First-principles data

Hf2PtZn (P4mm) by DFT (LDA) (remark: doubtful: it includes the strain energy of another functional's geometry) -> formation energy from the elements -0.5 eV per atom
PtSn4 (Ccce) by PET-MAD-S 1.6 (machine-learned potential) -> formation energy from the elements -0.2 eV per atom
AgBiO2 (P4mm) by DFT (r2SCAN) (remark: doubtful: it includes the strain energy of another functional's geometry) -> formation energy from the elements -0.6 eV per atom
Hf2V2GeSi (P4mm) by PET-OMat-S (machine-learned potential) -> formation energy from the elements -0.7 eV per atom